Calculations on CuTeSeCl [P21/c] with r2SCAN+rVV10 yield a D_calc of 5.08 g/cm^3, an energy relative to the most stable decomposition products of -23 meV/atom and an E_coh of 3.06 eV per atom.

Calculations on Pb2MgTeO6 [R-3] with PBE yield a D_calc of 8.29 g/cm^3, an energy relative to the most stable decomposition products of 19 meV/atom and an E_coh of 4.27 eV per atom.

With r2SCAN+rVV10, we obtain for PbO2 [Pnma, #62] a D_calc of 9.44 g/cm^3 and an E_coh of 3.89 eV per atom. Experimentally, PbO2 (P42/mnm) has a density of 9.37 g/cm³ (298 K) and a cohesive energy of 970.7 kJ/mol (298.15 K, atomisation enthalpy at 298 K).

Calculations on PtYSi [Pnma, #62] with r2SCAN+rVV10 yield a D_calc of 9.36 g/cm^3, an energy relative to the most stable decomposition products of 8 meV/atom, an E_coh of 6.38 eV per atom and a density of states at the Fermi level of 0.40 per eV per atom.

Calculations on BiGdSr2O6 [P21/c, #14] with r²SCAN yield a D_calc of 7.00 g/cm^3, an energy relative to the most stable decomposition products of -42 meV/atom and an E_coh of 5.32 eV per atom.

With r²SCAN, we obtain for Al4Pt15Mn [Cmmm, #65] a D_calc of 16.72 g/cm^3, an energy relative to the most stable decomposition products of 117 meV/atom, an E_coh of 5.71 eV per atom and a density of states at the Fermi level of 0.61 per eV per atom.

With PBE, we obtain for CuO [P42/mmc] a D_calc of 5.90 g/cm^3, an energy relative to the most stable decomposition products of -72 meV/atom, an E_coh of 3.89 eV per atom and a density of states at the Fermi level of 0.55 per eV per atom. When CuO (C2/c) is measured, the cohesive energy is 744.8 kJ/mol (298 K). When CuO (tenorite, C2/c) is measured, the density is 6450 kg/m³.

With r²SCAN, we obtain for MnSr3N3 [P63/m, #176] a D_calc of 4.49 g/cm^3, an energy relative to the most stable decomposition products of -27 meV/atom, an E_coh of 4.17 eV per atom and a density of states at the Fermi level of 0.45 per eV per atom.

With r²SCAN, we obtain for NbLi6PS8 [P-42m, #111] a D_calc of 2.12 g/cm^3, an energy relative to the most stable decomposition products of 21 meV/atom and an E_coh of 3.88 eV per atom.

With PBE, we obtain for CuCs2F4 [Cmce, #64] a D_calc of 4.55 g/cm^3, an energy relative to the most stable decomposition products of -35 meV/atom and an E_coh of 3.64 eV per atom.

Calculations on MnZr2Si2 [P4/mbm, #127] with r²SCAN yield a D_calc of 5.71 g/cm^3, an E_coh of 5.57 eV per atom and a density of states at the Fermi level of 0.548 per eV per atom.

With r2SCAN+U, we obtain for β-Co2As2O7 a D_calc of 4.80 g/cm^3.